First-principles data

r2SCAN meta-GGA gives an In atom (bonded to 5 O; 3.42 Å from the defect) at an O vacancy (charge +2; the missing O was bonded to 1 In, 1 Ga and 1 Zn; nearest metals Zn at 2.2 Å, Ga at 2.5 Å, In at 2.7 Å, Ga at 3.2 Å and In at 3.4 Å) in amorphous InGaZnO4 (cooled at 3 K/ps) (remark: such values missed their lab check, which had only other elements; a learned potential made the glass) a quadrupole coupling C_Q of ¹¹⁵In of -126 MHz and a field-gradient asymmetry η of 0.43.